When an ordered monolayer of the sulfonic acid C6H6O3S (R-SO3H → RSO3* + H*, R = phenyl, H* on a surface anion) on bare RuO2(110) (3.4 molecules per nm², 2 per cell) is calculated with r2SCAN+rVV10 on rev-vdW-DF2 geometries (remark: this kind of calculation missed its lab check; r2SCAN+rVV10's magnetism here may be an artefact; such changes were mostly too negative; without spin, though the layer may be magnetic), the coating-induced work function change is -0.73 eV.
We ran optB88-vdW on rev-vdW-DF2 geometries on an ordered monolayer of the carboxylic acid C11H5F17O2 (R-COOH → RCOO* + ½ H2, R = 1H,1H,2H,2H-perfluorodecyl) on pristine Co(0001) (3.17 molecules per nm², 1 per cell) (remark: this kind of calculation missed its lab check; such changes were mostly too negative; noisy by about 0.05 eV) and found that its coating-induced work function change is 0.54 eV.
We ran r2SCAN+rVV10 on rev-vdW-DF2 geometries on an ordered monolayer of the carboxylic acid C11H5F17O2 (R-COOH → RCOO* + H*, R = 1H,1H,2H,2H-perfluorodecyl, H* on a surface anion) on clean β-Ga₂O₃(010) (2.91 molecules per nm², 2 per cell) (remark: this kind of calculation missed its lab check; such changes were mostly too negative) and found that its change in work function after coating, taken as the vacuum-level step with band bending neglected is -0.02 eV.
When an ordered monolayer of the phosphonic acid C11H23O3P (R-PO(OH)2 → RPO3H* + H*, R = undec-10-enyl, H* on a surface anion) on uncoated wurtzite-phase ZnO (101̄0) (3.98 molecules per nm², 2 per cell) is calculated with r2SCAN+rVV10 on rev-vdW-DF2 geometries (remark: this kind of calculation missed its lab check; such changes were mostly too negative; a proton has passed between the heads, so the equation gives their average form), the change in work function after coating, taken as the vacuum-level step with band bending neglected is 0.21 eV.
We ran BEEF-vdW on rev-vdW-DF2 geometries on an ordered monolayer of the thiol C7H8S (R-SH → RS* + ½ H2, R = benzyl) on pristine Mo(110) (4.77 molecules per nm², 2 per cell) (remark: this kind of calculation missed its lab check; such changes were mostly too negative) and found that its coating-induced work function change is -1.49 eV.
We ran r2SCAN+rVV10 on rev-vdW-DF2 geometries on an ordered monolayer of the phosphonic acid C6H7O3P (R-PO(OH)2 → RPO3* + H2, R = phenyl) on uncoated RuAl(110) substrate (3.99 molecules per nm², 2 per cell) (remark: this kind of calculation missed its lab check; r2SCAN+rVV10's magnetism here may be an artefact; such changes were mostly too negative) and found that its coating-induced work function change is -1.39 eV.
We ran rev-vdW-DF2 on an ordered monolayer of the phosphonic acid C12H11O3P (R-PO(OH)2 → RPO3H* + ½ H2, R = biphenyl-4-yl) on bare Ag(111) (3.47 molecules per nm², 1 per cell) (remark: this kind of calculation missed its lab check; such changes were mostly too negative) and found that its coating-induced work function change is -0.63 eV.
When an ordered monolayer of the phosphonic acid C10H6F17O3P (R-PO(OH)2 → RPO3* + H2, R = 1H,1H,2H,2H-perfluorodecyl) on pristine Pt(111) (3.75 molecules per nm², 1 per cell) is calculated with rev-vdW-DF2 (remark: this kind of calculation missed its lab check; such changes were mostly too negative), the coating-induced work function change is 0.59 eV.
When an ordered monolayer of the alkene C8H8 (Ge-H* + R-CH=CH2 → Ge-CH2CH2R*, R = phenyl) on (111) face of Ge with one Ge–H bond per top-layer atom (3.61 molecules per nm², 2 per cell) is calculated with optB88-vdW on rev-vdW-DF2 geometries (remark: this kind of calculation missed its lab check; such changes were mostly too negative), the change in work function after coating, taken as the vacuum-level step with band bending neglected is -0.50 eV.
When an ordered monolayer of the silanetriol C8H20O3Si (O-H* + R-Si(OH)3 → O-Si(OH)2R* + H2O, R = octyl) on monoclinic ZrO₂(1̄11) hydroxylated to 4.5 bridging OH nm⁻² (4.51 molecules per nm², 2 per cell) is calculated with r2SCAN+rVV10 on rev-vdW-DF2 geometries (remark: this kind of calculation missed its lab check; such changes were mostly too negative; the silanes aren't cross-linked; includes a rearrangement of the surface), the change in work function after coating, taken as the vacuum-level step with band bending neglected is 0.08 eV.
We ran r2SCAN+rVV10 on rev-vdW-DF2 geometries on an ordered monolayer of the thiol C10H5F17S (R-SH → RS* + ½ H2, R = 1H,1H,2H,2H-perfluorodecyl) on uncoated TiC(100) substrate (2.68 molecules per nm², 1 per cell) (remark: this kind of calculation missed its lab check; such changes were mostly too negative) and found that its coating-induced work function change is -0.21 eV.
When an ordered monolayer of the sulfonic acid C4H10O3S (R-SO3H → RSO3* + H*, R = butyl, H* on a surface anion) on bare (101) surface of anatase TiO₂ (2.58 molecules per nm², 1 per cell) is calculated with rev-vdW-DF2 (remark: this kind of calculation missed its lab check; such changes were mostly too negative), the change in work function after coating, taken as the vacuum-level step with band bending neglected is -1.11 eV.
We ran optB88-vdW on rev-vdW-DF2 geometries on an ordered monolayer of the alkyne C14H26 (R-C≡CH → RCC* + ½ H2, R = dodecyl) on bare NiAl(110) (4.33 molecules per nm², 1 per cell) (remark: this kind of calculation missed its lab check; such changes were mostly too negative; noisy by about 0.05 eV) and found that its coating-induced work function change is -1.34 eV.
When an ordered monolayer of the carboxylic acid C9H18O2 (R-COOH → RCOO* + ½ H2, R = octyl) on pristine Ir(111) (4.49 molecules per nm², 2 per cell) is calculated with rev-vdW-DF2 (remark: this kind of calculation missed its lab check; such changes were mostly too negative), the coating-induced work function change is -2.18 eV.
When an ordered monolayer of the phosphonic acid C6H7O3P (R-PO(OH)2 → RPO3* + H2, R = phenyl) on pristine Ta(110) (5.21 molecules per nm², 2 per cell) is calculated with r2SCAN+rVV10 on rev-vdW-DF2 geometries (remark: this kind of calculation missed its lab check; such changes were mostly too negative), the coating-induced work function change is -3.19 eV.
When an ordered monolayer of the aminosilane C12H29NSi (O-H* + R-SiMe2(NMe2) → O-SiMe2R* + HNMe2, R = octyl) on 4H-SiC(0001), with one OH on each top Si atom (2.04 molecules per nm², 1 per cell) is calculated with rev-vdW-DF2 (remark: this kind of calculation missed its lab check; on the hexagonally stacked one of this polytype's two terraces; such changes were mostly too negative; the uncoated slab has two close forms, which differ in work function), the change in work function after coating, taken as the vacuum-level step with band bending neglected is 0.05 eV.
We ran optB88-vdW on rev-vdW-DF2 geometries on an ordered monolayer of the carboxylic acid C13H23F3O2 (R-COOH → RCOO* + H*, R = 12,12,12-trifluorododecyl, H* on a surface anion) on uncoated GaN(101̄0) substrate (4.06 molecules per nm², 2 per cell) (remark: this kind of calculation missed its lab check; such changes were mostly too negative) and found that its change in work function after coating, taken as the vacuum-level step with band bending neglected is 0.23 eV.
We ran r2SCAN+rVV10 on rev-vdW-DF2 geometries on an ordered monolayer of the thiol C10H5F17S (R-SH → RS* + ½ H2, R = 1H,1H,2H,2H-perfluorodecyl) on bare WC(0001), ending in W (2.73 molecules per nm², 1 per cell) (remark: this kind of calculation missed its lab check; such changes were mostly too negative) and found that its coating-induced work function change is -1.62 eV.
We ran BEEF-vdW on rev-vdW-DF2 geometries on an ordered monolayer of the phosphonic acid C11H26NO3P (R-PO(OH)2 → RPO3H* + ½ H2, R = 11-aminoundecyl) on pristine Rh(111) (4.02 molecules per nm², 1 per cell) (remark: this kind of calculation missed its lab check; such changes were mostly too negative) and found that its coating-induced work function change is -1.86 eV.
When an ordered monolayer of the phosphonic acid C6H7O3P (R-PO(OH)2 → RPO3* + H2, R = phenyl) on pristine Al(111) (3.63 molecules per nm², 1 per cell) is calculated with optB88-vdW on rev-vdW-DF2 geometries (remark: this kind of calculation missed its lab check; such changes were mostly too negative; noisy by about 0.05 eV; a thicker slab binds a little more weakly), the coating-induced work function change is -1.19 eV.
We ran BEEF-vdW on rev-vdW-DF2 geometries on an ordered monolayer of the thiol C11H22S (R-SH → RS* + H*, R = undec-10-enyl, H* on a surface anion) on bare m-HfO₂(001) surface (3.79 molecules per nm², 1 per cell) (remark: this kind of calculation missed its lab check; such changes were mostly too negative; the surface may rebuild to a lower form) and found that its change in work function after coating, taken as the vacuum-level step with band bending neglected is -0.15 eV.
We ran rev-vdW-DF2 on an ordered monolayer of the sulfonic acid C8H18O3S (R-SO3H → RSO3* + H*, R = octyl, H* on a surface anion) on bare rutile GeO₂(110) (3.74 molecules per nm², 2 per cell) (remark: this kind of calculation missed its lab check; sensitive to the slab's thickness; such changes were mostly too negative) and found that its change in work function after coating, taken as the vacuum-level step with band bending neglected is -1.57 eV.
We ran optB88-vdW on rev-vdW-DF2 geometries on an ordered monolayer of the carboxylic acid C19H38O2 (R-COOH → RCOO* + H*, R = octadecyl, H* on a surface anion) on bare tetragonal SrTiO3(001), SrO-ended (4.95 molecules per nm², 3 per cell) (remark: this kind of calculation missed its lab check; such changes were mostly too negative) and found that its change in work function after coating, taken as the vacuum-level step with band bending neglected is 2.05 eV.
When an ordered monolayer of the sulfonic acid C6H6O3S (R-SO3H → RSO3* + H*, R = phenyl, H* on a surface anion) on bare AlN(10-10) (2.59 molecules per nm², 2 per cell) is calculated with BEEF-vdW on rev-vdW-DF2 geometries (remark: this kind of calculation missed its lab check; such changes were mostly too negative), the change in work function after coating, taken as the vacuum-level step with band bending neglected is -0.88 eV.
When an ordered monolayer of the aminosilane C22H49NSi (O-H* + R-SiMe2(NMe2) → O-SiMe2R* + HNMe2, R = octadecyl) on hydroxylated rutile SnO2(110), with 4.7 terminal OH and 4.7 bridging OH per nm² (3.11 molecules per nm², 2 per cell) is calculated with rev-vdW-DF2 (remark: this kind of calculation missed its lab check; sensitive to the slab's thickness; such changes were mostly too negative), the change in work function after coating, taken as the vacuum-level step with band bending neglected is -0.46 eV.
When an ordered monolayer of the sulfonic acid C4H10O3S (R-SO3H → RSO3* + H*, R = butyl, H* on a surface anion) on bare MgO(100) (4.55 molecules per nm², 2 per cell) is calculated with r2SCAN+rVV10 on rev-vdW-DF2 geometries (remark: this kind of calculation missed its lab check; such changes were mostly too negative), the change in work function after coating, taken as the vacuum-level step with band bending neglected is 1.47 eV.
We ran BEEF-vdW on rev-vdW-DF2 geometries on an ordered monolayer of the carboxylic acid C12H25NO2 (R-COOH → RCOO* + ½ H2, R = 11-aminoundecyl) on pristine Cu(100) (3.94 molecules per nm², 1 per cell) (remark: this kind of calculation missed its lab check; such changes were mostly too negative) and found that its coating-induced work function change is -0.38 eV.
When an ordered monolayer of the silanetriol C6H3F5O3Si (O-H* + R-Si(OH)3 → O-Si(OH)2R* + H2O, R = pentafluorophenyl) on (0001) plane of low quartz (α-SiO₂) with a silanol number of 9.7 OH/nm² (all geminal) (2.44 molecules per nm², 1 per cell) is calculated with BEEF-vdW on rev-vdW-DF2 geometries (remark: this kind of calculation missed its lab check; such changes were mostly too negative; the silanes aren't cross-linked), the change in work function after coating, taken as the vacuum-level step with band bending neglected is 0.11 eV.
When an ordered monolayer of the carboxylic acid C12H24O2 (R-COOH → RCOO* + ½ H2, R = undecyl) on pristine Au(111) (5.49 molecules per nm², 2 per cell) is calculated with BEEF-vdW on rev-vdW-DF2 geometries (remark: this kind of calculation missed its lab check; such changes were mostly too negative; without the herringbone reconstruction), the coating-induced work function change is -0.67 eV.
We ran BEEF-vdW on rev-vdW-DF2 geometries on an ordered monolayer of the amine C6H7N (R-NH2 → RNH2*, R = phenyl) on bare CoSi2(111), ending in a Si-Co-Si trilayer (3.28 molecules per nm², 2 per cell) (remark: this kind of calculation missed its lab check; such changes were mostly too negative; not every molecule is bonded to the surface) and found that its coating-induced work function change is -1.60 eV.
When an ordered monolayer of the carboxylic acid C7H5F9O2 (R-COOH → RCOO* + ½ H2, R = 1H,1H,2H,2H-perfluorohexyl) on bare TiN(100) (2.8 molecules per nm², 1 per cell) is calculated with optB88-vdW on rev-vdW-DF2 geometries (remark: this kind of calculation missed its lab check; such changes were mostly too negative; noisy by about 0.05 eV), the coating-induced work function change is 0.77 eV.
When an ordered monolayer of the aminosilane C22H49NSi (O-H* + R-SiMe2(NMe2) → O-SiMe2R* + HNMe2, R = octadecyl) on Si(111), with one OH on each top Si atom (2.61 molecules per nm², 1 per cell) is calculated with r2SCAN+rVV10 on rev-vdW-DF2 geometries (remark: this kind of calculation missed its lab check; such changes were mostly too negative), the change in work function after coating, taken as the vacuum-level step with band bending neglected is -0.16 eV.